Simulation summary

| Crystal | Space group | System | Method | Remark | Defect formation enthalpy ΔH_f [eV] |
|---|---|---|---|---|---|
| MoHf2SnS8 | C2/m, No. 12 | Li_i×, 24-atom cell, from the pure elements | r2SCAN+SOC | doubtful: it includes the strain energy of another functional's geometry | -2.53 |
| ScIn2Al3N6 | Cm | neutral Al-on-In antisite (site 2 of 2), 36-atom cell, from the pure elements | GGA-PBEsol | - | -3.12 |
| AgCd2GaSe4 | Cm | neutral Se vacancy (next to 1 Ag and 3 Cd), 32-atom cell, from the pure elements | r²SCAN | - | 2.04 |
| SnZnMgO4 | Imma, No. 74 | Mg_Sn×, 28-atom cell, from the pure elements | GGA-PBEsol | doubtful | 1.24 |
| In3AgAu12 | Amm2, No. 38 | Ag_In× (site 1 of 2), 32-atom cell, from the pure elements | r2SCAN+SOC | doubtful: it includes the strain energy of another functional's geometry | 0.41 |
| Ga4Zn3Sr2Si | P-4m2, No. 115 | Vac_Zn× (5-fold site), 30-atom cell, from the pure elements | GGA-PBEsol | - | 1.05 |
| NiSr2Ge | R3m, No. 160 | Ni_Ge×, 28-atom cell, from the pure elements | SevenNet-l3i5 (machine-learned potential) | - | 1.70 |
| ordered In0.75Al0.25Sb | Pm, No. 6 | Vac_Al×, 32-atom cell, from the pure elements | r²SCAN | - | 2.73 |
| Ti12InSn3 | Pmmm | neutral Sn vacancy (site 1 of 2), 32-atom cell, from the pure elements | SevenNet-l3i5 (machine-learned potential) | - | 3.32 |
| ZrTi2VN4 | F222 | neutral Zr vacancy, 32-atom cell, from the pure elements | GGA-PBEsol | - | 3.46 |
| Pt2Te3 | R-3c | neutral Pt vacancy, 30-atom cell, Te-rich | r²SCAN | - | -0.17 |
| Ti4SiC2S | P-6m2, No. 187 | Vac_Si×, 32-atom cell, from the pure elements | r²SCAN | - | 1.93 |
| ordered Zr0.5Ti0.5GeO4 | Cm, No. 8 | H_i×, 36-atom cell, from the pure elements | vdW-DF-cx | doubtful: it includes the strain energy of another functional's geometry | 0.91 |
| Ge4Bi3InTe10 | Pm, No. 6 | Vac_Ge× (site 3 of 4), 36-atom cell, from the pure elements | HSE | doubtful: it includes the strain energy of another functional's geometry | 0.96 |
| Ag6Y2Ca | P6/mmm, No. 191 | H_i×, 27-atom cell, from the pure elements | r2SCAN+D3(BJ)-ATM | - | -0.16 |
| GaY8Ge3Te4 | R-3m, No. 166 | Ge_Te× (site 1 of 2), 32-atom cell, from the pure elements | PET-OMat-S (machine-learned potential) | - | 1.75 |